Computed values

V2GaC(11-20) (R-3m), thickness t = 8.7 Å by PET-MAD-S 1.6 (machine-learned potential) → surface energy 2.73 J m-2
LiTaCoGa(110) (F-43m), thickness t = 4.1 Å by PBEsol+DMFT → largest paramagnetic-state d-shell local moment at long times 0.277 μB, largest instantaneous d-shell magnetic moment 1.454 μB, quasiparticle mass enhancement 1/Z 1.170
RbKPb2As2 (P3m1) by PBEsol → calculated largest eigenvalue gap in the neighborhood of the Fermi level 0.448 eV, calculated occupied-unoccupied gap 0.448 eV
ReFeP (Pnma), (010) surface, 3.7 Å film by PBEsol+DMFT → largest paramagnetic-state d-shell local moment at long times 2.033 μB, largest instantaneous d-shell magnetic moment 2.431 μB
ZnMoF6, Nb substituting for Mo in a sheet, 1 in 4 by r2SCAN → E_vac − E_F 5.92 eV
Ag2HgGeS2Te2(110) (Fmm2), thickness t = 6.0 Å by PBEsol → ionization potential 5.49 eV
K2InGaS4 (Pc) by PBEsol → harmonic mean of the directional hole effective masses 1.035 m₀, ΔE_mix vs. Pna21 KInS2 and Pna21 KGaS2 0.930 meV/atom
CaPdBi(110) (F-43m), thickness t = 9.5 Å by PBEsol → electronic density of states near the Fermi level (within about 0.2 eV) 0.662 states/eV per atom
MgTi2Ir2Co2Al (P-4m2) by r2SCAN → a-axis length 4.262 Å, unit-cell edge length c 6.032 Å
Ga3Al3PAs5 (Pmm2) by r2SCAN → a-axis length 3.988 Å, lattice parameter b 11.97 Å, unit-cell edge length c 5.628 Å
Ca3Zn2As4 (C2/m), (010) surface, 8.2 Å film by r2SCAN → ionization potential 3.65 eV
Hf3TiAs4 (P3m1) by HSE06 (remark: doubtful: it includes the strain energy of another functional's geometry) → enthalpy of formation -1.13 eV atom⁻¹
La4YIn5(110) (P4/mmm), thickness t = 5.4 Å by PBEsol → surface energy 0.88 J m-2
Ba2MgF6 (P-3m1), (10-10) surface, 19.9 Å film by PBEsol → ionization potential 5.89 eV
magnesium metasilicate perovskite, Ga atom occupying a Mg lattice site, sublattice concentration 1/8 by HLE17 → M_tot per cell 0.999 μB, max. atomic spin moment m_s 0.539 μB
ZrAuIn (F-43m), Cd atom occupying an In lattice site, sublattice concentration 1/8 by MGGAC (remark: doubtful: the moment doesn't fit the electron count, so bands are partly filled on this k-mesh) → M_tot per cell 0.656 μB, max. atomic spin moment m_s 0.083 μB